1. wurtzite-type GaN with strontium substituted on 8.33% and hafnium on 8.33% of the cation sites, stress-free, one quasi-random Ga40Sr4Hf4N48 cell: LDA (remark: the same calculation in r2SCAN+rVV10 missed its lab check) high-frequency relative permittivity ε_∞ perpendicular to c 6.16, optical dielectric constant along the c-axis 6.37
2. wurtzite GaN with Be on 16.7% of the cation sites and Ge on 16.7% of the cation sites, stress-free, one quasi-random Ga32Be8Ge8N48 cell: HSE06 (remark: the same calculation in r2SCAN+rVV10 missed its lab check) high-frequency relative permittivity ε_∞ perpendicular to c 5.03, optical dielectric constant along the c-axis 5.19
3. wurtzite Zn0.67Mg0.33O with indium substituted on 4.17% of cation sites and a compensating cation-vacancy concentration of 2.08% of cation sites, stress-free, one quasi-random Zn29Mg16In2O48 cell: LDA (remark: the same calculation in r2SCAN+rVV10 missed its lab check) high-frequency relative permittivity ε_∞ perpendicular to c 4.04, optical dielectric constant along the c-axis 4.13
4. wurtzite ZnO with Cd on 8.33% of the cation sites, (0001) film at -3% biaxial strain, one quasi-random Zn44Cd4O48 cell: LDA (remark: the same calculation in r2SCAN+rVV10 missed its lab check; the gap is narrow, which makes responses unsure) high-frequency relative permittivity ε_∞ perpendicular to c 5.47, optical dielectric constant along the c-axis 5.63